Calculated properties

As on Cu's site at the extrinsic stacking fault on (111) in Cu in Fm-3m was studied in RPBE on r²SCAN geometries (remark: not checked against measurements), where its E$_{seg}$ at the site nearest the fault plane, negative for binding equals -0.096 eV. As on Si's site at the coherent twin boundary on (111) in SiC in F-43m (a rotation twin, charge +1) was studied in r2SCAN meta-GGA (remark: not checked against measurements), where its dopant segregation energy at the site closest to the fault plane, taken from the side of the polar fault with the lower dopant energy, negative values meaning segregation is favored equals 0.110 eV and its dopant segregation energy at the most favorable site near the fault, taken from the side of the polar fault with the lower dopant energy, negative values meaning segregation is favored equals 0.000 eV. Te_Ru at the (111) CTB in Ru (ruthenium) in Fm-3m was studied in RPBE on r²SCAN geometries (remark: not checked against measurements; the reference site may not be converged), where its E$_{seg}$ at the site nearest the fault plane, negative for binding equals 0.424 eV and its E$_{seg}$ at the most stable site near the fault, negative for binding equals 0.007 eV. Within r2SCAN meta-GGA, Rh-site Al at the (111) ISF in Rh (rhodium) in Fm-3m (remark: not checked against measurements) is found to have an E$_{seg}$ at the site nearest the fault plane, negative for binding of -0.157 eV. C interstitial at the (112) coherent twin boundary in Ta (tantalum) in Im-3m (after sliding sideways from the ideal structure) was studied in PBEsol on r²SCAN geometries (remark: not checked against measurements; may be too low, as whole planes slid; may not be converged with the cell's size), where its E$_{seg}$ at the most favorable fault site, negative for attraction to the fault equals -0.549 eV. Within rev-vdW-DF2, a single B_Si defect in the first atomic layer of Co/Si-terminated CoSi(100) (remark: this method missed its lab check on pure metals) is found to have a segregation energy ΔE$_{seg}$ referenced to a like site 4.4 Å beneath the surface (negative values favour this site) of -0.11 eV. Within PBEsol on r²SCAN geometries, W on Al's site at the antiphase boundary on (110) in IrAl in Pm-3m (with a shift of 1/2[1-11], after sliding sideways from the ideal structure) (remark: not checked against measurements; the reference site may not be converged) is found to have an E$_{seg}$ at the site nearest the fault plane, negative for binding of -1.717 eV. Al-site Sb at an IDB* on the (10-10) plane in AlN (aluminum nitride) in P6$_{3}$mc (charge 0) was studied in r2SCAN meta-GGA (remark: not checked against measurements), where its E$_{seg}$ at the site nearest the fault plane, negative for binding equals -0.076 eV. Ti_Al at the (111) CTB in Al (aluminum) in Fm-3m was studied in PBEsol on rescaled r²SCAN geometries (VASP) (remark: not checked against measurements; the reference site may not be converged), where its E$_{seg}$ at the site nearest the fault plane, negative for binding equals -0.006 eV. Within PBEsol on rescaled r²SCAN geometries (VASP), lithium interstitial at an intrinsic-type stacking fault with (111) fault plane in Ge (germanium) in Fd-3m (charge +1) (remark: not checked against measurements; the reference site may not be converged) is found to have an E$_{seg}$ at the most favorable fault site, negative for attraction to the fault of -0.119 eV. Within PBEsol on r²SCAN geometries, O on Te's site at the coherent twin boundary on (111) in ZnTe in F-43m (a rotation twin, charge 0) (remark: not checked against measurements) is found to have an E$_{seg}$ at the site nearest the fault plane, negative for binding of -0.017 eV. Within PBEsol on r²SCAN geometries, S_Mo at the (112) CTB in Mo (molybdenum) in Im-3m (remark: not checked against measurements) is found to have an E$_{seg}$ at the site nearest the fault plane, negative for binding of -0.194 eV and an E$_{seg}$ at the most stable site near the fault, negative for binding of -0.555 eV. Within PBEsol on r²SCAN geometries, W_Nb at the (112) CTB in Nb (niobium) in Im-3m (after sliding sideways from the ideal structure) (remark: not checked against measurements) is found to have an E$_{seg}$ at the site nearest the fault plane, negative for binding of 0.130 eV and an E$_{seg}$ at the most stable site near the fault, negative for binding of 0.023 eV. Pt-site Cu at the (111) ISF in Pt (platinum) in Fm-3m was studied in PBEsol on r²SCAN geometries (remark: not checked against measurements), where its E$_{seg}$ at the site nearest the fault plane, negative for binding equals 0.033 eV and its E$_{seg}$ at the most stable site near the fault, negative for binding equals -0.022 eV. Within rev-vdW-DF2, substitutional F on the Si site 3.1 Å below the Ni-terminated δ-Ni$_{2}$Si(100) surface (axes b < a < c) (remark: this method missed its lab check on pure metals) is found to have a segregation energy ΔE$_{seg}$ referenced to a like site 3.5 Å beneath the surface (negative values favour this site) of 0.17 eV. Mg substituting for Ga at the I2 intrinsic stacking fault on (0001) in GaN (gallium nitride) in P6$_{3}$mc (charge -1) was studied in HSE06 on r²SCAN geometries (remark: not checked against measurements), where its dopant segregation energy at the site closest to the fault plane, taken from the side of the polar fault with the lower dopant energy, negative values meaning segregation is favored equals 0.138 eV and its dopant segregation energy at the most favorable site near the fault, taken from the side of the polar fault with the lower dopant energy, negative values meaning segregation is favored equals 0.049 eV. Mn_Ga at the (111) CTB in GaP (gallium phosphide) in F-43m (a rotation twin, charge -1) was studied in r2SCAN meta-GGA (remark: not checked against measurements), where its dopant segregation energy at the site closest to the fault plane, taken from the side of the polar fault with the lower dopant energy, negative values meaning segregation is favored equals -0.019 eV. Within PBEsol on r²SCAN geometries, substitutional Pd on the Al sublattice at an anti-phase boundary on (112) in NiAl (nickel monoaluminide) in Pm-3m (with a shift of 1/2[11-1]) (remark: not checked against measurements) is found to have an E$_{seg}$ at the site nearest the fault plane, negative for binding of -0.665 eV. the Si-terminated IrSi(011) slab with S substituted at one Si site 1.5 Å below the surface (axes b < a < c, S relaxes off the site) was studied in BEEF-vdW on rescaled rev-vdW-DF2 geometries (remark: the same calculation in rev-vdW-DF2 missed its lab check on pure metals; reference state: a whole plane shifted sideways, so it may depend on the slab's size), where its segregation energy ΔE$_{seg}$ referenced to a like site 4.5 Å beneath the surface (negative values favour this site) equals -0.51 eV. Within HSE06 on r²SCAN geometries, Cu_i at the (11-20) prismatic stacking fault (PSF) in ZnO (zinc oxide) in P6$_{3}$mc (with a shift of 1/2[1-101], charge +1) (remark: not checked against measurements) is found to have an E$_{seg}$ at the most favorable fault site, negative for attraction to the fault of -1.595 eV. Fe_Ga at the (111) extrinsic stacking fault in GaAs (gallium arsenide) in F-43m (charge 0) was studied in r²SCAN (VASP) (remark: not checked against measurements), where its E$_{seg}$ at the site nearest the fault plane, negative for binding equals -0.009 eV, its E$_{seg}$ at the most stable site near the fault, negative for binding equals -0.027 eV and its change in the fault energy per 1% of sites (of the Ga sites, estimated for a dilute random solution) equals -0.8 mJ/m². Substitutional Sc on the Ru sublattice at an anti-phase boundary on (110) in RuAl (ruthenium aluminide) in Pm-3m (with a shift of 1/2[1-11], after sliding sideways from the ideal structure) was studied in RPBE on r²SCAN geometries (remark: not checked against measurements), where its E$_{seg}$ at the site nearest the fault plane, negative for binding equals 0.058 eV and its E$_{seg}$ at the most stable site near the fault, negative for binding equals -0.026 eV. Co interstitial at the (111) coherent twin boundary in Si (silicon) in Fd-3m (charge +1) was studied in HSE06 on r²SCAN geometries (remark: not checked against measurements), where its E$_{seg}$ at the most favorable fault site, negative for attraction to the fault equals -0.007 eV and its E$_{seg}$ at the most stable site near the fault, negative for binding equals -0.010 eV. Within PBEsol on r²SCAN geometries, Ir-site Ta at the (111) ISF in Ir (iridium) in Fm-3m (remark: not checked against measurements) is found to have an E$_{seg}$ at the site nearest the fault plane, negative for binding of -0.317 eV. Within RPBE on rescaled rev-vdW-DF2 geometries, the MnP-type RhSi(011) slab with one W-for-Si substitution 2.6 Å from its Si-terminated surface (axes b < a < c) (remark: the same calculation in rev-vdW-DF2 missed its lab check on pure metals; a whole plane shifted sideways, so it may depend on the slab's size; reference state: a whole plane shifted sideways, so it may depend on the slab's size) is found to have a segregation energy ΔE$_{seg}$ referenced to a like site 4.2 Å beneath the surface (negative values favour this site) of -0.56 eV. Within RPBE on rescaled r²SCAN geometries (VASP), hydrogen interstitial at an intrinsic-type stacking fault with (111) fault plane in Ag (silver) in Fm-3m (remark: not checked against measurements) is found to have an E$_{seg}$ at the most favorable fault site, negative for attraction to the fault of -0.010 eV. N_C at the (111) CTB in C (carbon) in Fd-3m (charge +1) was studied in PBEsol on r²SCAN geometries (remark: not checked against measurements), where its E$_{seg}$ at the site nearest the fault plane, negative for binding equals 0.009 eV and its E$_{seg}$ at the most stable site near the fault, negative for binding equals -0.003 eV. Within HSE06 on r²SCAN geometries, Mn_Cd at the (111) CTB in CdTe (cadmium telluride) in F-43m (a rotation twin, charge 0) (remark: not checked against measurements) is found to have an E$_{seg}$ at the site nearest the fault plane, negative for binding of -0.001 eV. O substituting for N at the I2 intrinsic stacking fault on (0001) in InN (indium nitride) in P6$_{3}$mc (charge +1) was studied in PBEsol on r²SCAN geometries (remark: not checked against measurements), where its dopant segregation energy at the site closest to the fault plane, taken from the side of the polar fault with the lower dopant energy, negative values meaning segregation is favored equals 0.088 eV and its dopant segregation energy at the most favorable site near the fault, taken from the side of the polar fault with the lower dopant energy, negative values meaning segregation is favored equals 0.006 eV. Within r2SCAN meta-GGA, Si on Ti's site at the stacking fault on (001) in TiSi2 in Fddd (with a shift of 1/4[110], axes b < a < c) (remark: not checked against measurements; a lower structure may be missing) is found to have an E$_{seg}$ at the site nearest the fault plane, negative for binding of -0.309 eV.